r²SCAN gives half-Heusler VFeSb a cell volume per atom of 15.9 A^3/atom.
r²SCAN gives Y2Sc3N5 (space group C2/m) (remark: without LO-TO splitting) a highest-frequency Γ mode without LO–TO splitting of 613 cm^-1.
PET-OMat-S (machine-learned potential) predicts that Zn2AgGa (space group P4/mmm) (remark: doubtful: the cell is unstable against strain in DFT) has an elastic stiffness constant C11 of 92.33 GPa, an elastic stiffness constant C12 of 54.91 GPa, an elastic stiffness constant C13 of 54.28 GPa, an elastic stiffness constant C33 of 107.4 GPa and an elastic stiffness constant C44 of -22.02 GPa.
GGA-PBEsol predicts that ScInN2 (space group P2/m) (remark: without LO-TO splitting) has a highest-frequency Γ mode without LO–TO splitting of 597 cm^-1.
GGA-PBEsol gives CdHgS2 (space group P-4m2) (1 + 1 superlattice) a Tr(κL)/3 at 300 K of 2.317 W/m-K, a basal-plane (⊥ c) lattice thermal conductivity at T = 300 K of 2.549 W/m-K, a κL,c(300 K) of 1.851 W/m-K and an average lattice thermal conductivity of the isotopically pure crystal at 300 K of 2.343 W/m-K.
vdW-DF3-opt1 gives Sr2HfO4 (space group Pbam) (+1.5% equibiaxial strain in (001)) a strain energy Es of 4.857 meV/atom and an average in-plane stress (σxx + σyy)/2 (tensile > 0) of 3.612 GPa.
GGA-PBEsol gives Pt3Ni2Au (space group P4/mmm) a length of lattice vector a of 2.732 Å, a c of 11.16 Å, a mass per unit volume of 17.92 g/cc, an average distance from each atom to its closest neighbor of 2.608 Å, a shortest Pt–neighbor distance in the first coordination shell of 2.579 Å and a first-shell Pt bond distance (max.) of 2.877 Å.
r²SCAN gives In3Ga3AlP7 (space group R3m) a calculated band gap of 1.36 eV.
r²SCAN gives half-Heusler ZrRhBi (+2% equibiaxial strain in (001)) a strain energy Es of 11.78 meV/atom and an average in-plane stress (σxx + σyy)/2 (tensile > 0) of 4.220 GPa.
When Au0.5Pt0.5 (alloy) is measured, the band gap is 0 eV (metallic, no gap). r²SCAN gives PtAu (space group P4/nmm) ((4+4) SL) a calculated band gap of 0.00 eV.
r²SCAN gives Ni3InSi2 (space group P6/mmm) a cell volume per atom of 13.8 A^3/atom.
rev-vdW-DF2 predicts that HfZrPtSe6 (space group P3m1) (-0.5% biaxial strain in the (0001) plane) has a strain energy Es of 0.573 meV/atom and an average in-plane stress (σxx + σyy)/2 (tensile > 0) of -0.747 GPa.